BiCs<sub>2</sub>S<sub>4</sub>Sb (space group P3m1, no. 156) (3/3 superlattice) was studied in PET-OMAD-S (machine-learned potential), where its volume equals 28.9 Å³ per atom. BCY<sub>10</sub> (space group P2/m, no. 10) (1/1 superlattice) was studied in r2SCAN meta-GGA, where its volume equals 29.1 Å³ per atom.